ordered BeS₀.₅Te₀.₅ (space group I4̄2d, no. 122), (001) biaxial strain, ε∥ = +3.6%, ε⊥ = 0 by HSE06 → calculated VBM–CBM gap 2.89 eV
YPdZn₄ (space group R3m, no. 160) by r²SCAN-L → mean atomic volume 16.8 Å³/atom
Nb₂CrFe (space group Fm3̄m, no. 225) by MACE-MPA-0 (machine-learned potential) → lowest Γ-point phonon frequency excluding acoustic modes (imaginary reported as negative) 216.9 cm^-1
Mn₃HgTe₄ (space group P1, no. 1), +1.5% axial strain in the [010] direction by r2SCAN → d_max from Hg to its first coordination shell 2.850 Å, mean ε_trans -0.478 %
ordered Hf₀.₅Ti₀.₅Mn₂ (space group F4̄3m, no. 216) by PET-OMat-S (machine-learned potential) → formation energy per atom -0.30 eV per atom
Li₂MnSnSe₄ (space group I4̄, no. 82), (001) plane strained biaxially by -3% by SevenNet-l3i5 (machine-learned potential) → mean atomic volume 25.5 Å³/atom
In₄BAs₅ (space group R3m, no. 160) by r2SCAN → D_calc 5.466 g cm⁻³, mean nearest-neighbour distance 2.476 Å, a-axis length 4.161 Å, c 51.34 Å, mean distance between the As site and its first-shell neighbors 2.551 Å
ordered In₀.₂₅Al₀.₇₅P₀.₅As₀.₅ (space group R3m, no. 160), P = 4 GPa by HSE06 → calculated VBM–CBM gap 1.88 eV
BaAuSn (space group P6₃/mmc, no. 194), (112̄0) plane strained biaxially by +0.75% by TASK → near-Fermi-level density of states (DOS, window half-width ≈ 0.2 eV) 0.884 states/eV per atom
MgHfIrAl (space group F4̄3m, no. 216) by r2SCAN → formation energy per atom -0.59 eV per atom
MgHgZnTe3 (space group Cm) by HSE06 → calculated minimum direct band gap 1.642 eV
ZrTiMoLi (space group F-43m) by RPA@r²SCAN → formation energy per atom 0.15 eV per atom
CoAu₅ (space group Cmmm, no. 65) by r2SCAN (remark: not the ground state) → lowest Γ-point phonon frequency excluding acoustic modes (imaginary reported as negative) 46.63 cm^-1
Ti₅Ta (space group Cmmm, no. 65) by PBEsol → near-Fermi-level density of states (DOS, window half-width ≈ 0.2 eV) 2.067 states/eV per atom
CsBrCl₂ (space group R3̄m, no. 166) by AFQMC → atomisation energy per atom 2.478 eV per atom
ordered In₀.₅Al₀.₅As₀.₇₅Sb₀.₂₅ (space group R3m, no. 160), under uniaxial strain of +3% in the [11̄00] direction, other dimensions fixed by rev-vdW-DF2 → calculated VBM–CBM gap 0.00 eV
Mg₂SiSeS₃ (space group P1, no. 1) by HSE06 → conduction-band effective mass 0.41 m0
K2Na2Cd4BiAs3 (space group I4mm) by PBEsol → shear sound speed (polycrystalline) 1.621 km s⁻¹, Debye temperature from elastic constants 179.9 K
Ca₃SeC₃ (space group Cmmm, no. 65), +1.5% axial strain in the [010] direction by vdW-DF-C09 (remark: without LO-TO splitting) → maximum zone-center phonon frequency (no LO-TO splitting) 1650 cm^-1
stannite Cu2CdSnSe4 (space group I-42m), +4.5% uniaxial strain along [001] by PBEsol → lowest Γ-point phonon frequency excluding acoustic modes (imaginary reported as negative) 48.89 cm^-1
Nb2CuSi2 (space group Immm) by PBEsol → mean atomic volume 14.3 Å³/atom
Na₂ScSbS₄ (space group P2/m, no. 10) by PBEsol → mean atomic volume 21.1 Å³/atom
Cs₂AgRhCl₆ (space group P3̄m1, no. 164), (101̄0) plane strained biaxially by +2% by AM05 → average high-frequency dielectric constant 3.210, mean long-wavelength refractive index 1.792
BaPdO₃ (space group P6₃/mmc, no. 194) by LAK → calculated VBM–CBM gap 1.82 eV
WPt5 (space group P-62m) by WC → mean atomic volume 15.1 Å³/atom
Ba₂CuAgO₃ (space group Cm, no. 8) by RS-DDH → calculated VBM–CBM gap 3.85 eV
CsBaBr3 (space group R-3c) by optB88-vdW (remark: doubtful) → directionally averaged hole effective mass (harmonic mean) 1.443 m0
IrAlF₆ (space group R3̄, no. 148) by HSE06 → mean atomic volume 11.8 Å³/atom
ordered Zr₀.₇₅Ti₀.₂₅N (space group Pmm2, no. 25) by AM05 → mean atomic volume 11.2 Å³/atom
SnF3 (space group Fm-3m) by r2SCAN → lowest Γ-point phonon frequency excluding acoustic modes (imaginary reported as negative) -27.98 cm^-1, average high-frequency dielectric constant 2.417, mean long-wavelength refractive index 1.555, birefringence (ne − no) 0.000
CaMgZn₂In (space group I4̄m2, no. 119), in the CaMgZn₂Al lattice by HSE06 → near-Fermi-level density of states (DOS, window half-width ≈ 0.2 eV) 0.389 states/eV per atom
PtAu₅ (space group Cmmm, no. 65) by HSE06 → formation energy per atom 0.00 eV per atom